First-principles data

gaseous Sn(iPr)(NMe2)⁺ (doublet, cation of: (dimethylamido)(isopropyl)tin) was studied in ωB97X-D3(BJ), where its ZPVE equals 4.752 eV. AgSr [Pnma] (structure optimized with r2SCAN, axes chosen so that a > c > b) was studied in DFT-r2SCAN, where its product of bulk resistivity and electron mean free path for current along a, with constant mean free path equals 20.4 ×10⁻¹⁶ Ω m², its (ρ₀λ)_b, constant mean free path equals 17.7 ×10⁻¹⁶ Ω m², its ρ₀λ product along c (constant mean free path approximation) equals 31.7 ×10⁻¹⁶ Ω m² and its ρ·λ (constant-MFP model, with ρ taken as 3/Tr σ) equals 21.9 ×10⁻¹⁶ Ω m². Within RPBE ΔSCF on r2SCAN+rVV10 geometries, an N atom (in C6H18N3Sn; bonded to 2 C and Sn, and to Ru of the surface) of reacted Sn(NMe2)4 (split into C6H18N3Sn (on Ru) and C2H7N (with H from the slab, with no bond to the surface)) on Ru(0001), with a full layer of H in fcc hollows (coverage 0.99 per nm²) (remark: not checked against measurements; other products may be lower) is found to have a ΔBE(N 1s) relative to N bound to 2 C and Sn in TDMASn vapor after adding the pre-adsorption work function φ of -0.89 eV. the breaking of the silicon–silicon bond in SiH2(OH)-Si(SiH3)(GeH3)2 (a molecular model of SiGe) by the F⁻ ion in water (associative attack at 1 molar etchant, with 3 more water molecules included explicitly) was studied in LC-ωPBE-D3(BJ)/SMD//B3LYP-D4 (remark: this method missed its lab check; the change with temperature is unreliable), where its log10 of the Eyring rate constant per bond (s⁻¹) at 80 °C and 1 M etchant equals 0.6. H_i in low-density a-InGaZnO4 (ρ = 4.75 g/cm³) (N = 168 atoms, sample 6) was studied in r2SCAN + transition-state theory (remark: a learned potential made the glass; not checked against measurements), where its H/D diffusivity ratio, D_H/D_D, at 100 °C equals 2.1, its H/D diffusivity ratio, D_H/D_D, at 200 °C equals 1.8, its H/D diffusivity ratio, D_H/D_D, at 300 °C equals 1.6 and its H/D diffusivity ratio, D_H/D_D, at 400 °C equals 1.6. Gd/Ta co-doped tetragonal HfO2 (P42/nmc) with 3.12% Gd and 3.12% Ta on the cation sites (fully relaxed, single Hf30GdTaO64 SQS) was studied in r2SCAN+rVV10 (remark: the atoms moved further after the cell was relaxed, which leaves some stress), where its mean Bader net atomic charge on gadolinium equals 2.22 e, its mean Bader net atomic charge on hafnium equals 2.74 e, its mean Bader net atomic charge on tantalum equals 3.02 e and its mean Bader net atomic charge on oxygen equals -1.37 e. Si–O bond cleavage in Si(OH)3-OPO(OH)2 (a cluster model of phosphosilicate glass) by H3PO4 in aqueous solution (associative attack at 1 molar etchant, with 3 more water molecules included explicitly) was studied in ωB97M-V/SMD//B3LYP-D4 (remark: this method missed its lab check), where its Gibbs energy change ΔG for forming the prereaction complex from the separated reactants at 25 °C equals -2.3 kJ mol⁻¹, its G(TS1) − G(separated reactants) for Si–O formation at 25 °C equals 18.6 kJ mol⁻¹, its free energy of the adduct intermediate relative to the isolated reactants at 25 °C equals 16.8 kJ mol⁻¹, its ΔG‡(TS2) with respect to the separated reactants for Si–O bond scission at 25 °C equals 24.9 kJ mol⁻¹ and its free energy of the product complex with respect to the isolated reactants at 25 °C equals 3.0 kJ mol⁻¹. Within ωB97M-V//ωB97X-D3(BJ), dissociative ionization of gas-phase WSCl3 by electron impact to give WSCl2⁺ + Cl + 2e⁻ (remark: not checked against measurements) is found to have a thermochemical threshold at 0 K of 12.12 eV. An ordered alloy with boron at a site fraction x = 1/32 on the silicon sublattice of Si [Fd-3m] (cell formula Si31B, SG I-43m, charge 0, tensile axis [111], other σ_ij = 0) was studied in DFT-r2SCAN, where its true tensile stress σ at ε = 1% equals 1.78 GPa, its true tensile stress σ at ε = 2.5% equals 4.44 GPa, its true tensile stress σ at ε = 5% equals 8.70 GPa, its true tensile stress σ at ε = 7.5% equals 12.7 GPa, its true tensile stress σ at ε = 10% equals 16.2 GPa and its true tensile stress σ at ε = 12.5% equals 19.0 GPa. Within DFT-r2SCAN, an O atom (bonded to 3 Ga at 1.86 to 1.90 Å) in Ga2O3 in the amorphous phase (sample 4, generated by quenching, no defect introduced) (remark: such values missed their lab check; a learned potential made the glass) is found to have a nuclear quadrupole coupling constant C_Q of ¹⁷O of 6.10 MHz and an electric field gradient asymmetry parameter of 0.34. Within DFT-PBEsol, Cl located at the Σ7 (321)[-111] symmetrical tilt grain boundary in body-centred cubic Mo (one solute per 0.93 nm² of boundary area) (remark: only its sign in r2SCAN was checked against measurements) is found to have a Rice-Wang ΔW_sep per solute, most favorable free-surface site on either side of the fracture (< 0 embrittling) of -4.02 eV. Within RPBE//rev-vdW-DF2, surface decomposition of AlFI3* to AlI3* + F* on the Al termination of Al3Ta(110) (remark: this method puts whole depositions too far uphill; an adsorbate has partly split) is found to have a reaction energy E_rxn, non-interacting separate adsorbates of -0.51 eV. CCHCHCHCC on the Si/Ti-terminated C54 TiSi2(131) surface (a < b < c setting) was studied in r2SCAN+rVV10//rev-vdW-DF2 (remark: the same calculation in rev-vdW-DF2 missed its lab check), where its E_f (vs. CH4(g), H2(g)) equals 7.38 eV. Within DFT-HSE06, the F_C-N_C associate in 4H-SiC (4H polytype, charge +1, spin 1/2, on the hexagonal site of C and the quasi-cubic site of C, about C1 symmetry, nucleus: C with 4 Si at 1.86 to 1.90 Å, 1.86 Å from the atom with the most spin) (remark: this charge is never the stable one) is found to have an isotropic ¹³C hyperfine coupling constant of 32.7 MHz, a dipolar ¹³C hyperfine coupling constant T (A∥ = a_iso + 2T) of 4.30 MHz, a spin-up minus spin-down electron count in the atom's Voronoi cell of 0.055 electrons, a net s-electron spin within the atom's projector augmented-wave sphere of 0.005 electrons and a l = 1 component of the spin population in the atom's PAW sphere of 0.018 electrons. an isolated pair of neutral Zr and Sn atoms (lowest electronic state found) was studied in scalar-relativistic r2SCAN, where its highest occupied one-electron energy level at an internuclear separation of 0.3 Å equals -3.97 eV, its highest occupied one-electron energy level at an internuclear separation of 0.35 Å equals -4.74 eV, its highest occupied one-electron energy level at an internuclear separation of 0.4 Å equals -3.92 eV, its highest occupied one-electron energy level at an internuclear separation of 0.45 Å equals -3.86 eV, its highest occupied one-electron energy level at an internuclear separation of 0.5 Å equals -4.84 eV and its highest occupied one-electron energy level at an internuclear separation of 0.6 Å equals -3.98 eV. Within harmonic transition-state theory on optB88-vdW//rev-vdW-DF2, CH3NH* → CH2NH* + H* on the Si-terminated tetragonal MoSi2(112) surface (remark: the same calculation in rev-vdW-DF2 missed its lab check on barriers) is found to have a log₁₀ of the forward rate constant k_f (s⁻¹) at 200 °C of -0.2, a log₁₀ of the forward rate constant k_f (s⁻¹) at 300 °C of 1.8, a log₁₀ of the forward rate constant k_f (s⁻¹) at 400 °C of 3.3 and a 300 °C reverse rate constant per site at unit coverages, log10(k/s⁻¹) of 4.8. Within transition-state theory on r2SCAN+rVV10, Mo(CO)6 adsorbed on a full inhibitor layer of trimethoxy(propyl)silane (bound by Si(nPr)(OMe)3 + H* → SiC5H13O2* + CH4O; 2.8 per nm²) on a-SiO2 with an OH site density of 4.1 sites/nm² (A = 1.45 nm² per cell) (remark: not checked against measurements; one patch of a glass that a learned potential made; the slab has a lower form; with estimated vibrations) is found to have an Arrhenius E_a for molecular desorption at 250 °C of 0.36 eV, a log10 A (s⁻¹), molecular desorption, 250 °C of 16.4, a log10(k_des/s⁻¹) for molecular desorption at 150 °C of 12.1 and a log10(k_des/s⁻¹) for molecular desorption at 250 °C of 13.0. Within RPBE on rescaled r2SCAN geometries, a free-standing [100] NW (diameter 0.62 nm) of NbAs [I41md] (6-atom Nb3As3 repeat unit) (remark: not checked against measurements) is found to have an E − E_bulk per atom at 0 K of 0.757 eV/atom and an excess energy per unit nominal surface area at 0 K of 1.05 J/m2. Within rev-vdW-DF2, CNH* → CN* + H* on the Si-terminated tetragonal WSi2(112) surface is found to have a r(N···H) of the scissile bond in the transition structure of 1.26 Å, an imaginary frequency of the transition state (magnitude, rigid slab) of 1022 1/cm, a net Bader charge of the adsorbate at the transition state of -0.72 e and a ZPE correction to E_a,fwd of -0.21 eV. Within r2SCAN+rVV10, the removal of one surface atom as InCl(g) on initially bare InP(110), after adsorbing 5.4 Cl per nm² (1.47 nm² cell) (remark: not checked against measurements; a rebuilt layer, which a real surface needn't reach; an upper bound) is found to have a lowest-energy removal cost among the sites examined, any ligands taken off the surface of 2.82 eV. gaseous CoI(CO)3 (name: tricarbonyliodocobalt) was studied in binary-encounter-Bethe (BEB) theory on Hartree-Fock orbitals with an ωB97M-V threshold (remark: not checked against measurements; its ionization threshold is unsure; Hartree-Fock's electronic state may differ from DFT's; a ground state's spin is unsure), where its total electron impact ionisation cross-section at 10 eV equals 0.415 Å², its total electron impact ionisation cross-section at 12 eV equals 1.66 Å², its total electron impact ionisation cross-section at 15 eV equals 3.39 Å², its total electron impact ionisation cross-section at 20 eV equals 5.80 Å², its total electron impact ionisation cross-section at 30 eV equals 10.1 Å² and its total electron impact ionisation cross-section at 50 eV equals 13.8 Å². Within r2SCAN+rVV10, a tetragonal P4mm PbTiO3(001) ferroelectric capacitor with Pt(001) electrodes under short-circuit boundary conditions (17 cation planes thick, ending in TiO2, fcc Pt strained to fit the film, abrupt single-domain model, with Sn in place of all the outermost cations at its top interface, polarized toward the top interface) (remark: not checked against measurements; carriers spilled into the film in r2SCAN+rVV10, so barriers and fields reflect a pinned band edge, not the interface) is found to have a zero-field P_⊥ of the film-center structure of 104.6 μC/cm2 and a D (mid-film) of 106.8 μC/cm2. the product complex of the gas-phase ligand exchange TiF4 + AlH(CH3)2 → TiHF3 + Al(CH3)2F (singlet) was studied in ωB97X-D3(BJ), where its distance between the Ti and F atoms whose bond is broken in the reaction equals 2.01 Å, its Mayer bond order for the titanium–fluorine bond that undergoes cleavage in the reaction equals 0.41, its distance between the Al and H atoms whose bond is broken in the reaction equals 3.79 Å, its Mayer bond order for the aluminum–hydrogen bond that undergoes cleavage in the reaction equals 0.00, its Ti-H internuclear distance for the bond formed in going from reactants to products equals 1.65 Å and its MBO(Ti–H) for the bond formed during the reaction equals 0.98. Within B3LYP-D4/C-PCM with no outer waters, aqueous NCS⁻ (singlet; ligand, in any protonation state: thiocyanate) is found to have a ZPE correction of 22.8 kJ mol⁻¹. Within optB88-vdW//rev-vdW-DF2, the reaction NiCl2* + Si* → NiCl* + SiCl* on Ni/Si-terminated NiSi(111) (remark: this method puts whole depositions too far uphill) is found to have a reaction energy E_rxn, non-interacting separate adsorbates of -0.39 eV. Within transition-state theory on optB88-vdW//r2SCAN+rVV10, tetrakis(ethylmethylamido)hafnium adsorbed on hydroxylated monoclinic ZrO2(-111), with 4.5 bridging OH per nm² (1.33 nm² cell, gas at 10 Pa) (remark: not checked against measurements; includes a rearrangement of the surface) is found to have a log10 of the equilibrium fractional coverage by the intact molecule at 250 °C, ignoring reactions of -1.2. H at an interstitial site in amorphous In-Ga oxide (In:Ga = 1:1 at. ratio) (averaged across samples) was studied in HSE06 + transition-state theory with r2SCAN prefactors (remark: a learned potential made the glass; the activation energy is too high, to judge by measurements), where its lg(D / cm² s⁻¹) at 100 °C, Fermi level at E_C, with trapping at charge -1 equals -20.2, its lg(D / cm² s⁻¹) at 200 °C, Fermi level at E_C, with trapping at charge -1 equals -16.1, its lg(D / cm² s⁻¹) at 300 °C, Fermi level at E_C, with trapping at charge -1 equals -13.5 and its lg(D / cm² s⁻¹) at 400 °C, Fermi level at E_C, with trapping at charge -1 equals -11.6. Within PBE0-D3(BJ) on r2SCAN+rVV10 geometries, the reaction Si-O + H2O → Si-OH + H-O of one molecule with one Si-O bond in amorphous ZrSiO4 (at one 1.58 Å bond picked as typical, with the attacked Si bonded to 4 O, and the leaving O to 1 Si and 1 Zr at an angle of 140° to the bond) (remark: not checked against measurements; a learned potential made the glass; other bonds change too; the search is unsure in glasses with a metal) is found to have an initial-state energy (molecule next to the bond) referenced to the free gas and the bare glass of -1.03 eV. Within rev-vdW-DF2//r2SCAN+rVV10, the etch step *IrBr + *Br → IrBr2(g) (the Ir is an adatom, and takes Br from the terrace) on Ir(111) with 3.9×10¹⁴ Br/cm² on its terrace (surface area of 1.02 nm² per cell) (remark: not checked against measurements; its electronic state is in doubt) is found to have an activation energy E_a of 0.04 eV and an activation energy of the reverse reaction, measured from the adsorbed products of 0.15 eV. Within PBE0-D3(BJ)//ωB97X-D3(BJ), gaseous AlCp (name: (cyclopentadienyl)aluminium) (remark: not checked against measurements) is found to have an IE_v of 7.89 eV and an adiabatic ionization energy of 7.48 eV. Within transition-state theory on optB88-vdW//r2SCAN+rVV10, the reaction O-[C6H11]* + MoO2Cl2 → O-MoOCl2(O[C6H11])* at a full inhibitor layer of 3-hexyne (bound by hexyne + H* → C6H11*; 2.7 per nm²) on amorphous MoO3 with 4.1 OH per nm² (a model of molybdenum's native oxide) (1.46 nm² cell, gas at 10 Pa) (remark: not checked against measurements; one patch of a glass that a learned potential made; with estimated vibrations) is found to have a log10 k_fwd (k_fwd in s⁻¹, adsorbed reactant) at 400 °C of 3.1. the gas-phase ion-pair formation e⁻ + ZnCl(OH) → ZnCl⁺ + OH⁻ + e⁻ was studied in ωB97M-V//ωB97X-D3(BJ) (remark: not checked against measurements), where its thermochemical threshold at 0 K equals 11.29 eV.